DFT results

## orthorhombic BaTeI (Immm)
PBEsol+D3 results
remark: doubtful
hole conductivity effective mass (directional harmonic mean): 1.300 m_0

## orthorhombic ordered V₃Mo₀.₅W₁.₅ (Amm2)
optB88-vdW results
DOS within ~0.4 eV of EF: 1.071 states/eV per atom

## tetragonal Ta₅Rh (P4/mmm)
PBEsol+DMFT results
largest local d moment surviving at long times in the paramagnet: 0.000 Bohr magnetons
largest instantaneous d-shell magnetic moment: 1.258 Bohr magnetons
mass enhancement factor: 1.013

## KAu2PSe4 (I222), at 4.5 GPa
r2SCAN meta-GGA results
atomic volume: 24 Å^3/atom